First-principles data

crystal; space group; system; theory; result
SrLa3ZnNiO8; Cm; -; r2SCAN+U; "largest atomic moment 0.96 μB; magnetisation 0.00 T; lead of parallel spins over the best other order -4 meV per magnetic atom"
NaBeH₃ perovskite; -; -; r2SCAN; net moment 0.0 μB/atom
rhombohedral Ba₃BiMnF₅; R3̄m, No. 166; -; r2SCAN; volume 23 Å³/atom
Lu2Co2AlSi3; Cm; -; a learned potential, which relaxed it where DFT didn't; "volume, as a learned potential alone relaxes it 15.22 Å³ per atom; formation energy, as a learned potential alone relaxes it -0.694 eV per atom; energy above rivals, as a learned potential alone relaxes it 53 meV per atom"
cubic CsFeO₂; -; start: r²SCAN; spin-polarised G₀W₀@r2SCAN (with PBEsol+U's spin-orbit coupling added); "band gap by G0W0 from r2SCAN with spin-orbit coupling 4.30 eV; splitting of the conduction edge between the spins by G0W0 from r2SCAN with spin-orbit coupling 0.00 eV"
NaLiMg2F6; R3; -; r2SCAN; net moment 0.0 μB/atom
tetragonal Li₃AuS₂; P4₂/mcm, No. 132; start: r²SCAN; G₀W₀@r2SCAN; "least direct gap by G0W0 from r2SCAN 3.75 eV; excess of the least direct gap over the band gap by G0W0 from r2SCAN 0.46 eV"
orthorhombic BaAgO₂(NO₃); C222₁, No. 20; -; r2SCAN+rVV10; net moment 0.0 μB/atom
rhombohedral Ba₂LaBiO₆; R3̄, No. 148; -; r2SCAN; volume 17 Å³/atom
tetragonal Ra₃SiO₅; I4/mcm, No. 140; -; r2SCAN; energy of formation -3.0 eV/atom
monoclinic MgZnTaN₃; C2/m, No. 12; -; HSE06; theoretical band gap 2.1 eV
monoclinic zinc imide (ZnNH); Cc, No. 9; gap: G0W0, wavelength: 589, thickness: 500; r2SCAN with independent particles and G0W0's gap, where absorption reaches 1 per μm; photon energy at which absorption reaches 1 per μm 2.53 eV
cubic Mn₃Rh₄As; Im3̄m, No. 229; -; r2SCAN; "largest atomic moment 3.92 μB; magnetisation 1.46 T; size of the spin polarisation at Fermi level 87 %; lead of parallel spins over the best other order 46 meV per magnetic atom"
trigonal IrTeBr; P3̄m1, No. 164; -; HSE06; theoretical least direct gap 2.14 eV
tetragonal La₃Ce₄O₁₀Te₂; I4mm, No. 107; -; PBE; volume 18 Å³/atom
KLiCd3O4; Cm; -; r2SCAN; "density 5.49 g/cm³; energy above competing phases 1 meV/atom; cohesive energy 3.28 eV/atom"